MACE-MPA-0 (machine-learned potential) gives ZrNiO3 (R-3, #148) (+1% equibiaxial strain in (10-10)) (remark: without LO-TO splitting) a top zone-centre optical mode of 614 1/cm. WC gives NaRhBr6 (R-3) (remark: without LO-TO splitting) a top zone-centre optical mode of 239 1/cm. GFN1-xTB (tight binding) predicts that Ge3Si3C2 (Pmm2, #25) (at a pressure of 4.5 GPa) (remark: without LO-TO splitting) has a top zone-centre optical mode of 549 1/cm. PET-OMAD-S (machine-learned potential) gives GaIn5S8 (I-4, #82) (-1% uniaxial strain parallel to [110]) (remark: without LO-TO splitting) a top zone-centre optical mode of 325 1/cm. HISS gives η-Ti3N2 (R-3m) (remark: without LO-TO splitting) a top zone-centre optical mode of 586 1/cm. r2SCAN predicts that Sn2Ge2S3Se (Cm, #8) (+2% equibiaxial strain in (001)) (remark: doubtful: it relaxed to a cell whose proportions differ from the given one's by over 8%; without LO-TO splitting) has a top zone-centre optical mode of 260 1/cm. r2SCAN gives Ca2YAuO6 (Fm-3m) (remark: without LO-TO splitting) a top zone-centre optical mode of 825 1/cm. SOGGA predicts that Mg2Ba3As4 (C2/m, #12) (at a pressure of 6 GPa) (remark: without LO-TO splitting) has a top zone-centre optical mode of 308 1/cm. PET-OMAD-S (machine-learned potential) gives Al3Pt2Lu (P6/mmm, #191) (remark: without LO-TO splitting) a top zone-centre optical mode of 489 1/cm. PBEsol gives Al4InP5 (R3m, #160) (remark: without LO-TO splitting) a top zone-centre optical mode of 465 1/cm. HSE06 gives K5H4F (R-3m, #166) (applied [0001]–[11-20] shear of +3.6%) (remark: without LO-TO splitting) a top zone-centre optical mode of 806 1/cm. PET-OMat-S (machine-learned potential) predicts that Ag2V3 (I4/mmm, #139) (remark: without LO-TO splitting) has a top zone-centre optical mode of 306 1/cm. BEEF-vdW gives τ-manganese aluminum (remark: without LO-TO splitting) a top zone-centre optical mode of 330 1/cm. r2SCAN predicts that HgZnSeTe (P3m1, #156) (-3% equibiaxial strain in (001)) (remark: without LO-TO splitting) has a top zone-centre optical mode of 219 1/cm. r2SCAN gives NiCoIr2 (C2/m, #12) (-0.75% uniaxial strain parallel to [100]) (remark: without LO-TO splitting) a top zone-centre optical mode of 269 1/cm. SevenNet-0 (machine-learned potential) gives NiAuO2 (R-3m, #166) (remark: without LO-TO splitting) a top zone-centre optical mode of 524 1/cm. PBEsol gives AlScIn2As4 (R3m, #160) (remark: without LO-TO splitting) a top zone-centre optical mode of 351 1/cm. PBEsol predicts that ZnHg4Se2Te3 (R3m, #160) (remark: without LO-TO splitting) has a top zone-centre optical mode of 175 1/cm. HSE06 predicts that chromium monophosphide (I4_1md, #109) (remark: without LO-TO splitting) has a top zone-centre optical mode of 472 1/cm. LDA predicts that titanium monosilicide (P4/mmm, #123) (remark: without LO-TO splitting) has a top zone-centre optical mode of 371 1/cm. optPBE-vdW predicts that CoIrMoW (Pmmm, #47) (+2.4% equibiaxial strain in (001)) (remark: without LO-TO splitting) has a top zone-centre optical mode of 192 1/cm. PBEsol predicts that TiTaSiC3 (P3m1, #156) (remark: without LO-TO splitting) has a top zone-centre optical mode of 719 1/cm. LDA predicts that CaRb2Cl2I2 (I4/mmm, #139) (+2% equibiaxial strain in (001)) (remark: without LO-TO splitting) has a top zone-centre optical mode of 273 1/cm. PET-OMat-S+D3(BJ) (machine-learned potential) predicts that MoSiGe (P3_212, #153) (at a pressure of 6 GPa) (remark: without LO-TO splitting) has a top zone-centre optical mode of 384 1/cm. MEAM (force field) predicts that δ-Ni2Al3 (P-3m1, #164) (-3% [11-20] uniaxial strain, lateral dimensions fixed) (remark: without LO-TO splitting) has a top zone-centre optical mode of 459 1/cm. HSE06 gives Ga3BP3Sb (Amm2, #38) (remark: without LO-TO splitting) a top zone-centre optical mode of 626 1/cm. r2SCAN predicts that AuAgBa2O4 (C2/m, #12) (applied [100]–[001] shear of +3.38%) (remark: without LO-TO splitting) has a top zone-centre optical mode of 550 1/cm. HSE06 gives GaAgFr2F6 (Fm-3m, #225) (+0.75% equibiaxial strain in (111)) (remark: without LO-TO splitting) a top zone-centre optical mode of 495 1/cm. PET-OMAD-S (machine-learned potential) gives WBaAs3 (C2/m, #12) (remark: without LO-TO splitting) a top zone-centre optical mode of 280 1/cm. HSE06 gives Zn4SeTe3 (R3m, #160) (remark: without LO-TO splitting) a top zone-centre optical mode of 219 1/cm. PBEsol predicts that MoPt2-type Pt2V (remark: without LO-TO splitting) has a top zone-centre optical mode of 234 1/cm. PBEsol predicts that YK2SbTe4 (P2/m, #10) (remark: without LO-TO splitting) has a top zone-centre optical mode of 173 1/cm.